Simulation summary

[SCAN] dimagnesium titanate [P-3m1], at the lattice parameters of Mg2SiO4: hole effective mass (harmonic mean over directions) = 2.088 m₀
[r2SCAN] KRbCd2Rh2Cl12 [C2] (remark: doubtful): hole effective mass (harmonic mean over directions) = 3.510 m₀
[SCAN] NbTaN2 [Imm2], -1% isotropic strain within the (001) plane (remark: doubtful): hole effective mass (harmonic mean over directions) = 0.169 m₀
[LDA] W3MoS8 [Imm2], -3% biaxial strain in the (010) plane, other dimensions held: hole effective mass (harmonic mean over directions) = 0.817 m₀